Calculated properties

## clean Ge(100)-p(2×2) with buckled dimers, band of the rock of CH3 bonded to N (mixed with the antisymmetric N-C stretch of CH3 bonded to N; the 4th highest in wavenumber of 4 such; one mode per cell) at the reacting site after the step SiMe3(NMe2) → SiMe3* + NMe2*, computational cell 1.3 nm² in area
rev-vdW-DF2 results
remark: not checked against measurements; the product may have lower forms
infrared intensity (per cell, field normal to the surface): 0.3 km/mol

## Si3N4 (amorphous, surface NH2: 4.3 nm⁻², surface NH: 4.3 nm⁻²), band of the antisymmetric N-H stretch of NH2 bonded to Si (the higher in wavenumber of 2 such; one mode per cell) at the reacting site before the step N-H* + SiMe3(NMe2) → N-SiMe3* + HNMe2, computational cell 1.2 nm² in area
r2SCAN+rVV10 results
remark: not checked against measurements; one small patch, and a learned potential made the glass
infrared intensity (per cell, field normal to the surface): 3.1 km/mol

## α-cristobalite SiO2(101) with 4.9 single silanols per nm², band of the bend of OH bonded to Si (the lower in wavenumber of 2 such; one mode per cell) at the reacting site before the step O-Ru(C5H5)* + H2O + H2O → O-Ru(OH)* + CpH + H2O (earlier: RuCp2 binds at O-H and loses Cp as CpH), 1.6 nm² cell
r2SCAN+rVV10 results
remark: not checked against measurements
infrared intensity (per cell, field normal to the surface): 2.2 km/mol

## pristine Mo(110), band of the C-H stretch of CH3 bonded to C (the higher in wavenumber of 2 such; 2 modes per cell) at the reacting site after the step SiH3(NiPr2) → SiH3* + NiPr2*, computational cell 1.1 nm² in area
rev-vdW-DF2 results
remark: not checked against measurements; the product may have lower forms
infrared intensity (per cell, field normal to the surface): 17 km/mol

## hydroxylated monoclinic HfO2(-111), with 2.3 terminal OH and 2.3 bridging OH per nm², band of the symmetric Hf-O stretch of O bonded to two Hf and Mo (mixed with the antisymmetric Mo-F stretch of F bonded to Hf and Mo; Hf-O stretch of OH bonded to two Hf; one mode per cell) at the reacting site before the step O-MoF5* + H2O → O-MoF4(OH)* + HF (earlier: MoF6 binds at O-H and loses F as HF), 1.3 nm² cell
rev-vdW-DF2 results
remark: not checked against measurements; other bonds also changed, which the equation doesn't show; less sure, as it couples to atoms that were held
infrared intensity (per cell, field normal to the surface): 0.2 km/mol

## Si(001)-(2×1) slab with the remaining surface sites passivated by hydrogen, band of the symmetric Ge-H stretch of GeH3 bonded to Ge (one mode per cell) at the reacting site after the step Ge2H6(g) → GeH3* + GeH3* (at the two atoms of one dimer (bare Si and bare Ge)), computational cell 2.4 nm² in area
r2SCAN+rVV10 results
remark: not checked against measurements; the product may have lower forms
infrared intensity (per cell, field normal to the surface): 41 km/mol

## pristine Ir(111), band of the antisymmetric Ga-C stretch of CH3 bonded to Ga (one mode per cell) at the reacting site after the step GaMe3 → GaMe2* + Me*, computational cell 1.0 nm² in area
r2SCAN+rVV10 results
remark: not checked against measurements; the product may have lower forms
infrared intensity (per cell, field normal to the surface): 0.1 km/mol

## hydroxylated α-Al2O3(0001), with 15.3 bridging OH per nm², band of the symmetric C-H stretch of CH3 bonded to C (mixed with the antisymmetric C-H stretch of CH2 bonded to two C; one mode per cell) at the reacting site after the step O-H* + Ru(EtCp)2 → O-Ru(EtCp)* + EtCpH, 1.4 nm² cell
rev-vdW-DF2 results
remark: not checked against measurements; the product may have lower forms
infrared intensity (per cell, field normal to the surface): 0.0 km/mol

## a-InGaZnO4 (6.9 OH/nm²), band of the symmetric In-O stretch of OH bonded to In and Zr (mixed with the Zr-O stretch of OH bonded to In and Zr; antisymmetric Zn-O stretch of O bonded to two Zn and Zr; one mode per cell) at the reacting site after the step O-ZrCl3* + H2O → O-ZrCl2(OH)* + HCl (earlier: ZrCl4 binds at O-H and loses Cl as HCl), computational cell 1.2 nm² in area
GGA-PBEsol results
remark: not checked against measurements; one small patch, and a learned potential made the glass; other bonds also changed, which the equation doesn't show; the product may have lower forms; less sure, as it couples to atoms that were held; rough, from few k-points
infrared intensity (per cell, summed over both in-plane directions): 230 km/mol

## pristine W(110), band of the C-H stretch of CH3 bonded to N (the lower in wavenumber of 2 such; 2 modes per cell) at the reacting site after the step SiMe3(NMe2) → SiMe3* + NMe2*, computational cell 1.1 nm² in area
GGA-PBEsol results
remark: not checked against measurements; the product may have lower forms
infrared intensity (per cell, field normal to the surface): 6.1 km/mol

## AlN(10-10), with one NH2 on each top Al and one H on each top N, band of the symmetric N-H stretch of NH2 bonded to Hf (2 modes per cell) at the reacting site after the step N-H* + N-Hf(NH2)3* → (N)2Hf(NH2)2* + NH3 (earlier: HfCl4 binds at N-H and loses Cl as HCl, then NH3 replaces the grafted group's Cl with NH2, releasing HCl (three times)), 0.9 nm² cell
GGA-PBEsol results
remark: not checked against measurements; the product may have lower forms
infrared intensity (per cell, field normal to the surface): 0.0 km/mol

## pristine Ru(0001), band of the C-C stretch of CH bonded to two C, Pt and Ru (mixed with the bend of CH bonded to two C, Pt and Ru; C-C stretch of C bonded to three C and Pt; the higher in wavenumber of 2 such; one mode per cell) at the reacting site after the step Pt(MeCp)Me3 → C9H15Pt* + H* (Pt(MeCp)Me3 dissociates at a C-H bond of the ring's methyl), computational cell 1.0 nm² in area
GGA-PBEsol results
remark: not checked against measurements; the product may have lower forms
infrared intensity (per cell, field normal to the surface): 0.0 km/mol

## hydroxylated monoclinic ZrO2(-111), with 4.5 bridging OH per nm², band of the symmetric Mo-O stretch of O bonded to Mo and Zr (one mode per cell) at the reacting site after the step O-H* + MoO2Cl2 → O-MoO2Cl* + HCl, 1.3 nm² cell
rev-vdW-DF2 results
remark: not checked against measurements; the product may have lower forms
infrared intensity (per cell, field normal to the surface): 48 km/mol

## bare La2O3(0001) in its hexagonal phase, band of the rock of CH3 bonded to N (mixed with the N-C stretch of CH3 bonded to N; the highest in wavenumber of 4 such; one mode per cell) at the reacting site after the step SiMe3(NMe2) → SiMe3* + NMe2*, computational cell 1.2 nm² in area
r2SCAN+rVV10 results
remark: not checked against measurements; the product may have lower forms
infrared intensity (per cell, field normal to the surface): 7.7 km/mol

## zinc-blende ZnS(110) with 1 ML of H2S (one per surface Zn), one-third dissociated into SH and H, band of the bend of SH bonded to three Zn (the higher in wavenumber of 2 such; one mode per cell) at the reacting site before the step S-H* + HfCl4 → S-HfCl3* + HCl, computational cell 1.2 nm² in area
rev-vdW-DF2 results
remark: not checked against measurements
infrared intensity (per cell, field normal to the surface): 0.0 km/mol